Task: estimate the r²SCAN+rVV10 result for the reaction O-H* + Hf(NEtMe)4 → O-Hf(NEtMe)3* + HNEtMe (first ligand exchange) on hydroxylated monoclinic HfO2(-111) with 2.3×10¹⁴ cm⁻² terminal and 2.3×10¹⁴ cm⁻² bridging OH groups (surface supercell of 1.31 nm²) (remark: not checked against measurements; includes a rearrangement after desorption).
Answer: energy cost of desorbing the gaseous product from the surface -0.05 eV

Task: estimate the rev-vdW-DF2//r²SCAN+rVV10 result for the etch step (*NH)(*O)2SiF + HF(g) + H2O(g) → (*NH)(*O)SiF2 + *OH + H2O(g) (HF breaking the Si-O back bond, with H2O as the proton's relay; NH in place of one of the site's O neighbours) on α-cristobalite SiO2(101) at a single-silanol coverage of 4.9 groups/nm² (in-plane cell area of 1.63 nm²) (remark: not checked against measurements; a better way to the gas may need less).
Answer: energy required to desorb the volatile reaction product 0.67 eV

Task: estimate the RPBE//r²SCAN+rVV10 result for the etch step (*Si)SiF3 + HCl(g) → *SiH + SiClF3(g) (HCl breaking the last Si-Si back bond; once the site has reacted with 2 HF) on Si(111) terminated with one H per outermost Si atom (cell area 1.15 nm²) (remark: not checked against measurements; a better way to the gas may need less; other bonds change too; the product probably lies well above its usual form).
Answer: desorption energy of the gaseous reaction product -0.14 eV

Task: estimate the HSE06-D3(BJ)//r²SCAN+rVV10 result for the reaction H* + H* → H2(g) (recombinative desorption) at neighbouring atoms of two dimers in one row (Ge-H and Ge-H) on otherwise clean Ge(001) surface in its 2×1 reconstruction under −3.0% in-plane strain (surface supercell of 2.41 nm²) (remark: not checked against measurements; a state with two lone dangling bonds may have a lower, spin-polarized form; includes a rearrangement after desorption).
Answer: energy cost of desorbing the gaseous product from the surface -0.23 eV

Task: estimate the r²SCAN+rVV10 result for the reaction O-H* + Zr(NEtMe)4 → O-Zr(NEtMe)3* + HNEtMe (first ligand exchange) on hydroxylated α-Al2O3(0001) surface (15.3 bridging OH nm⁻²) (surface supercell of 1.37 nm²) (remark: not checked against measurements; includes a rearrangement after desorption; other bonds change too).
Answer: energy cost of desorbing the gaseous product from the surface -0.87 eV

Task: estimate the r²SCAN+rVV10 result for the reaction H* + H* → H2(g) (recombinative desorption) at neighbouring atoms of two dimers in one row (Ge-H and Ge-H) on otherwise clean Si(001)-2×1, with its top three layers of Ge (2.36 nm² cell) (remark: not checked against measurements; a state with two lone dangling bonds may have a lower, spin-polarized form; includes a rearrangement after desorption).
Answer: energy cost of desorbing the gaseous product from the surface -0.21 eV

Task: estimate the rev-vdW-DF2//r²SCAN+rVV10 result for the reaction CH3* + H* → CH4(g) (recombinative desorption) at two neighbouring top atoms (Ga-CH3 and Ga-H) on otherwise H-covered GaN(0001), with one Mg atom in the nearest like top site that isn't bonded to the site (H on three top atoms in four, 1.05 nm² cell) (remark: not checked against measurements; the surface rearranged as it relaxed).
Answer: energy cost of desorbing the gaseous product from the surface 0.22 eV

Q: What does r²SCAN+rVV10 give for the etch step *AlF + *F → AlF2(g) (the Al is an adatom, and takes F from the terrace) on RuAl(110) surface carrying 4.0 F atoms per nm² on its terrace (cell area 1.00 nm²) (remark: not checked against measurements; its electronic state is in doubt; r2SCAN+rVV10's magnetism here may be an artefact; the open-shell product is less sure)?
A: The desorption energy of the gaseous reaction product is 3.44 eV.

Q: What does ωB97M-V//r²SCAN+rVV10 give for the etch step (*N)SiF3 + *Si-F → *N-*Si + SiF4(g), where the two that stay were already bonded before the step (SiF4 leaving, with a neighbour's F; once the site has reacted with 2 HF) on F/NH-terminated β-Si3N4(0001) (6.0 F/nm², 6.0 NH/nm²) (cell area 1.50 nm²) (remark: r2SCAN+rVV10 missed its lab check on desorption; the product is barely a minimum)?
A: The desorption energy of the gaseous reaction product is 0.50 eV.

Task: estimate the rev-vdW-DF2//r²SCAN+rVV10 result for the etch step *NbO + *Cl → NbOCl(g) (the Nb is an adatom, and takes Cl from the terrace) on Nb(110) with 4.9 Cl per nm² on its terrace (1.23 nm² cell) (remark: not checked against measurements; the open-shell product is less sure).
Answer: desorption energy of the gaseous reaction product 5.46 eV

Task: estimate the RPBE//r²SCAN+rVV10 result for the etch step *WBr3 + *Br → WBr4(g) (the W is an adatom, and takes Br from the terrace) on W(110) with 3.5 Br per nm² on its terrace (1.13 nm² cell) (remark: not checked against measurements; the open-shell product is less sure).
Answer: energy to desorb the gaseous product from its lowest-energy adsorbed form found 3.22 eV

Task: estimate the HSE06-D3(BJ)//r²SCAN+rVV10 result for the reaction O-H* + Sn(tBu)(NMe2)3 → O-Sn(tBu)(NMe2)2* + HNMe2 (first ligand exchange) on OH-terminated β-Ga2O3(010) with 5.8 terminal OH/nm² plus 5.8 bridging OH/nm² (surface supercell of 1.37 nm²) (remark: not checked against measurements; includes a rearrangement after desorption; other bonds change too).
Answer: energy cost of desorbing the gaseous product from the surface -0.10 eV

Q: What does rev-vdW-DF2//r²SCAN+rVV10 give for the etch step *RuO2 + *O → RuO3(g) (the Ru is an adatom, and takes O from the terrace) on Ru(0001) with 1.0 O per nm² on its terrace (1.01 nm² cell) (remark: not checked against measurements)?
A: The desorption energy of the gaseous reaction product is 4.37 eV and the energy to desorb the gaseous product from its lowest-energy adsorbed form found is 4.84 eV.

Q: What does HSE06-D3(BJ)//r²SCAN+rVV10 give for the ligand transfer F* + Si(CH3)4 → CH3* + SiF(CH3)3, which hands CH3 to a top La atom (originally bonded to 9 F) on LaF3 surface with (0001) orientation (cell area 1.33 nm²) (remark: not checked against measurements; includes a rearrangement after desorption; other bonds change too)?
A: The desorption energy of the gaseous reaction product is 0.16 eV.